When the point defect Mn_Hf in monoclinic HfO2 (charge -2, spin 5/2, about C1 symmetry, nucleus: O with 3 Hf at 2.10 to 2.19 Å and 1 Mn at 2.22 Å, 2.22 Å from the atom with the most spin, mean of 2 alike) is calculated with PBEsol on HSE06 geometries, the a_iso(¹⁷O) is -6.61 MHz, the axial component of the ¹⁷O hyperfine tensor, (A∥ − A_iso)/2 is -0.96 MHz, the quadrupolar coupling constant χ of oxygen-17 is -0.69 MHz and the net unpaired spin inside the atomic Voronoi polyhedron is 0.046 electrons.
When Hf on Ga's site in β-Ga2O3 (space group C2/m) (octahedral Ga site, charge +1, no free-carrier scattering, 1e20 defects/cm³) is calculated with PBEsol (partly with r2SCAN force constants) + T-matrix and Boltzmann transport (remark: the same calculation in r2SCAN missed its lab check on dopants that give free carriers; the longest shear waves are probably too slow), the avg. phonon-defect scattering rate (ΔM only, f = 1 THz) is 0.27 ns⁻¹.
We ran r2SCAN ΔSCF on r2SCAN+rVV10 geometries on an F atom (in F5W; bonded to W, and to W of the surface; one of 4 alike) of the adsorbed product of the step WF6 → WF5* + F* on clean W(110) (coverage 0.88 per nm²) (remark: its lab check passed, but had no case like this; the product may have lower forms) and found that its Fermi-referenced F 1s XPS binding energy calibrated to a single measured peak is 684.47 eV.
When near-interface O vacancy in GeO2/Ge(001) (3.5 Å into the amorphous GeO2 from interface 2, at a site bonded to 2 Ge) is calculated with HSE06 (remark: one site in one model; shallow levels aren't counted), the stable charge state throughout the Ge band gap is 0.00 e.
When the gas-phase reaction Ti(nBu)Cl3 → TiHCl3 + C4H8 (C4H8: 1-butene) is calculated with ωB97M(2)//PBE0-D3(BJ) (remark: not checked against measurements), the reaction enthalpy ΔHr at T = 298 K is 144.5 kJ/mol.
We ran optB88-vdW//r2SCAN+rVV10 on MoOCl4 adsorbed on amorphous SiO2 with 4.1 OH per nm² (1.45 nm² cell) (remark: not checked against measurements; one patch of a glass that a learned potential made; the slab has a lower form) and found that its adsorption energy for molecular (undissociated) adsorption, negative if favorable is -0.95 eV.
We ran RPBE//rev-vdW-DF2 on MoO2* → MoO* + O* on Mo(321) already carrying 16.2 × 10¹⁴ Si adatoms/cm² (1.11 nm² cell) (remark: the surface itself rearranges; the barrier may be far too high, as the path may not begin at the reactant's lowest pose; the saddle has no imaginary mode on a rigid slab) and found that its ETS − EIS, with the adsorbed reactant as initial state is 1.34 eV.
When a surface O atom (bonded to 2 Al, and to Si of the adsorbate; accepting an H bond from O; level with the adsorbate-free surface's top heavy atom) beside the adsorbed product of the step O-H* + Si2Cl6 → O-Si(SiCl3)Cl2* + HCl (SiCl3 = trichlorosilyl) on hydroxylated α-Al2O3(0001), with 15.3 bridging OH per nm² (coverage 0.73 per nm²) is calculated with PBEsol ΔSCF on r2SCAN+rVV10 geometries (remark: its lab check passed, but had no case like this; the product may have lower forms), the O 1s XPS binding energy referred to the vacuum level of the surface before adsorption and calibrated to a single measured peak is 534.60 eV and the O 1s BE shift from the substrate signal is 0.26 eV.
We ran TASK on r2SCAN+rVV10 geometries on a shorted capacitor of tetragonal (P4mm) KNbO3 (001) between TiC(001) electrodes (16 cation planes thick, ending in NbO2 below and KO above, rock-salt TiC strained to fit the film, abrupt single-domain model, polarized away from the top interface) (remark: the same calculation in HSE06 missed its lab check; the electrode is strained by up to 8.1%; sensitive to the k-mesh; carriers spilled into the film in r2SCAN+rVV10, so barriers and fields reflect a pinned band edge, not the interface) and found that its φBn at the interface where P points from the electrode into the film is 0.34 eV, its Φn (P pointing toward the interface) is -0.53 eV, its hole Schottky barrier height with polarization pointing away from the interface is 2.09 eV and its p-type Schottky barrier with polarisation pointing towards the interface is 2.96 eV.
When polar orthorhombic (Pca21) Hf0.5Zr0.5O2 with Y on 6.25% of the cation sites, Ge on 3.12% of the cation sites and compensating vacancies on 1.56% of the O sites (stress-free, one quasi-random Zr15Hf14Y2GeO63 cell, uniform polarization reversal through the tetragonal structure) is calculated with HSE06 on r2SCAN+rVV10 geometries (remark: not checked against measurements), the polarisation switching barrier is 41.4 meV per formula unit.
We ran PBEsol ΔSCF on HSE06 geometries on an Al atom (bonded to 6 O at 1.79 to 2.15 Å; 0.7 Å into the amorphous Al2O3 from the interface) in a stack of amorphous Al2O3 with an orthorhombic Hf0.5Zr0.5O2(100) overlayer (remark: atoms' shifts narrowly missed their lab check; one small model of the interface; the alloy is an ordered stand-in; the frozen core made Al's shifts 12% off in test molecules) and found that its Al 2p BE shift (reference: mean peak position inside the amorphous Al2O3 film) is -0.60 eV, its initial-state (IS) term of the Al 2p core-level shift (CLS) with the mean line inside the amorphous Al2O3 taken as zero is -0.34 eV and its electronic relaxation contribution to the Al 2p BE shift from the average over interior aluminum atoms of the amorphous Al2O3 is -0.26 eV.
We ran PBE0-D3(BJ)/SMD//B3LYP-D4 with no outer waters on the aqueous conversion of [Ga(C2H5O7P2)(OH)(H2O)2]⁻ (trigonal bipyramidal, singlet, ligand bound by 2 phosphoryl O, protonated at alcohol O and phosphoryl O) to [Ga(C2H6O7P2)(OH)2(H2O)]⁻ (trigonal bipyramidal, singlet, ligand bound by 2 phosphoryl O, protonated at alcohol O and phosphoryl O ×2) (balanced by liquid water; ligand, in any protonation state: 1-hydroxyethane-1,1-diphosphonate) (remark: not checked against measurements) and found that its standard ΔG at 25 °C is 7.1 kJ/mol.
When gaseous ZrCl (name: zirconium monochloride) is calculated with r2SCAN-D4//ωB97X-D3(BJ) (remark: not checked against measurements; a ground state's spin is unsure), the adiabatic IE is 6.67 eV, the EA (vertical) is 0.87 eV and the adiabatic electron affinity (AEA) is 0.90 eV.
We ran CCSD(T)//ωB97X-D3(BJ) on gaseous NiCl2 (name: nickel dichloride) (remark: not checked against measurements) and found that its IP_vert is 11.46 eV, its EA (vertical) is 3.02 eV, its adiabatic electron affinity (AEA) is 3.05 eV and its anion vertical electron detachment energy (VEDE) is 3.20 eV.
When the Σ99 (557)[1-10] symmetric tilt grain boundary in fcc Rh is calculated with LAK + Landauer transport (remark: the same calculation in r2SCAN missed its lab check), the resistance–area product (RA) is 0.320 fΩ m², the mean electron reflection probability is 42.0 % and the Landauer–Büttiker conductance per unit area is 1.311 ×10¹⁵ S/m².
When the carbon–nickel neutral-atom pair in isolation (lowest electronic state found, relative to the separate atoms) is calculated with scalar-relativistic CCSD(T) (remark: not checked against measurements), the interaction energy at a separation of 1.4 Å is -2.996 eV.